Calculated properties

According to GGA-PBE, CsKTeCl6 (F-43m, cubic) has a volume of 32.7 Å³/atom.
According to LDA, Sr2SnTiO6 (I4/m, tetragonal) has a volume of 12.3 Å³/atom.